DFT results

Compound; Space group; Case; Method; Remark; Result
CdOsBr6; R-3; -; mBEEF; -; theoretical energy band gap 0.00 eV
monoclinic AuAgCl4; C2/m; +3% axial strain in the [001] direction; r2SCANh; -; theoretical energy band gap 1.52 eV
orthorhombic Fe3Se2; Cmcm; -; PBEsol; -; "mean distance to the closest neighbouring atom 2.374 angstrom; lattice parameter a 3.395 angstrom; c-axis lattice parameter 6.847 angstrom; average Fe-site bond length (first coordination sphere) 2.533 angstrom"
monoclinic SnHgCu2SSe3; Cm; [001] axis strained by -1.5%, remaining dimensions unchanged; r2SCANh; -; theoretical Eg^dir 0.380 eV
Nb3Te2; I4/mmm; -; PBEsol+DMFT; -; theoretical energy band gap 0.00 eV
NaBrF6; R-3m; -; HSE06; doubtful; electron effective mass 1.89 m_0
cubic MnWVGe; F-43m; -; MACE-MPA-0 (machine-learned potential); not the ground state; atomic volume 13.7 Å^3/atom
Sn4CGe3; P3m1; -; SevenNet-l3i5 (machine-learned potential); -; "G_VRH 15.30 GPa; isotropic Young's modulus in the Voigt–Reuss–Hill (VRH) scheme 41.92 GPa; single-crystal elastic constant C11 67.24 GPa; single-crystal elastic constant C12 35.45 GPa; single-crystal elastic constant C13 49.49 GPa; single-crystal elastic constant C33 102.9 GPa"
monoclinic Se2Cl; C2/m; -; vdW-DF3-opt1; -; theoretical Eg^dir 0.869 eV
monoclinic MoWNbSe6; Cm; biaxial ε∥ = -3%, (010) plane; rev-vdW-DF2; -; density of electronic states g(E) within roughly 0.2 eV on either side of the Fermi level 0.413 states/eV per atom
Nb3Co2NiSi3; P3m1; +2% uniaxial strain along [0001]; r2SCAN; -; atomic volume 15.2 Å^3/atom
tetragonal Hg2SnPb2Se5; I4mm; -; N12; -; atomic volume 26.4 Å^3/atom
hexagonal In2AuNi3; P6/mmm; biaxial ε∥ = -2.4%, (0001) plane; TPSS; -; atomic volume 16.1 Å^3/atom
cubic CaBa2SeO6; Fm-3m; -; LDA; -; "VRH Poisson's ratio 0.236; polycrystalline longitudinal sound velocity 6.369 km/s; polycrystalline shear wave velocity 3.744 km/s; θD^el 519.6 K"
orthorhombic CuBaO2; Cmmm; -0.8% axial strain in the [010] direction; WC; -; atomic volume 14.9 Å^3/atom
triclinic Al2Ga2Li4Se3S5; P1; -; PBEsol; -; electron effective mass 0.33 m_0